Simulation summary

According to r2SCAN meta-GGA, In5P2As3 (Imm2) has a ΔH<sub>f</sub> of -0.38 eV atom⁻¹.
According to HSE06 hybrid DFT, Ga<sub>4</sub>MgP<sub>4</sub>S (R3m, no. 160) has a calculated minimum vertical band gap of 2.127 eV and a hole effective mass m<sub>h</sub>* harmonically averaged over directions of 0.304 m_0.
Experimentally, CdN6 (Pbca) has a formation enthalpy of 107.8 kcal/mol (298 K). According to DFT (PBEsol), the cadmium nitride CdN<sub>6</sub> (C2, no. 5) has a ΔH<sub>f</sub> of 0.41 eV atom⁻¹.
At the r2SCAN meta-GGA level, CsNaZrF6 (P312) shows a hole effective mass m<sub>h</sub>* harmonically averaged over directions of 2.720 m_0, a VRH shear modulus G of 7.88 GPa, a Young's modulus (Voigt–Reuss–Hill average) of 20.97 GPa, a Poisson's ratio (Hill) of 0.330 and a polycrystalline longitudinal elastic wave velocity v<sub>l</sub> of 3.119 km/s.
According to HSE06 hybrid DFT, the scandium aluminum tantalum oxide ScAlTa<sub>2</sub>O<sub>8</sub> (Imm2, no. 44) has a calculated minimum vertical band gap of 4.462 eV, a hole effective mass m<sub>h</sub>* harmonically averaged over directions of 1.942 m_0, a VRH shear modulus G of 114.8 GPa, a Young's modulus (Voigt–Reuss–Hill average) of 294.3 GPa, a Poisson's ratio (Hill) of 0.282 and a polycrystalline longitudinal elastic wave velocity v<sub>l</sub> of 7.329 km/s.
According to HSE06 hybrid DFT, La2Al3Ga (Pmm2) (on the lattice of La2Al3Si) (remark: doubtful) has an electronic DOS in a window of about ±0.2 eV centered on the Fermi energy of 0.473 states/eV per atom.
According to DFT-LDA, NiMnPt<sub>2</sub>Co<sub>4</sub>Cu<sub>4</sub> (I4/mmm, no. 139) has a net magnetic moment μ of 0.93 μB/atom.
As measured, SrNi2P2 (phase not stated) has a band gap of 0 eV (a metal, no gap). According to r2SCAN meta-GGA, SrNi2P2 (I4/mmm) has a calculated energy band gap of 0.00 eV.
Experiment gives unstrained BeTe (F-43m) a band gap of 2.8 eV (indirect). According to DD-RSH-CAM, wurtzite BeTe (P63mc) (+1.5% biaxial strain in the (11-20) plane, other dimensions held) has a calculated energy band gap of 3.07 eV.
At the DFT-LDA level, the W-Ru compound W<sub>4</sub>Ru (I4/mmm, no. 139) shows a calculated energy band gap of 0.00 eV.
According to mBEEF, MgGe<sub>2</sub>S<sub>2</sub>Se (Immm, no. 71) has a hole effective mass m<sub>h</sub>* harmonically averaged over directions of 0.162 m_0.
According to PET-OMat-S (machine-learned potential), MgZnS2 (Pna21) (+1% biaxial strain in the (001) plane, other dimensions held) has a strain energy of 1.891 meV/atom and an average in-plane stress (σ<sub>xx</sub> + σ<sub>yy</sub>)/2 (tensile > 0) of 1.371 GPa.
At the MACE-MPA-0 (machine-learned potential) level, AuInSb2 (P4mm) (remark: doubtful: it relaxed to a cell whose proportions differ from the given one's by over 8%) shows a ΔH<sub>f</sub> of 0.09 eV atom⁻¹.
At the PBEsol on HSE06 bands + spin-orbit coupling level, Ga2NP (Pmc21) (remark: doubtful) shows a directionally averaged hole mobility at 300 K of 112.8 cm² V⁻¹ s⁻¹.
According to r2SCAN meta-GGA, HfSnK<sub>2</sub>Te<sub>2</sub>Se<sub>2</sub> (P2/m, no. 10) has a highest Γ-point phonon frequency of the simulation cell of 170.4 cm-1 and an enthalpy of mixing ΔH<sub>mix</sub> from the P2/m end members K<sub>2</sub>SnHfSe<sub>4</sub> and K<sub>2</sub>SnHfTe<sub>4</sub> of 30.41 meV/atom.
At the r2SCAN meta-GGA level, AlBAs<sub>2</sub> (R3m, no. 160) (-2% [1-100] uniaxial strain) shows a softest optical mode frequency at q = 0 (negative if unstable) of 94.31 cm-1.